Calculations on LuZrPtAu3 intermetallic (Cm) with DFT (PBE) yield an Au–neighbour distance averaged over the 10 closest atoms of 2.967 Å and a Pt–neighbour distance averaged over the 10 closest atoms of 2.926 Å.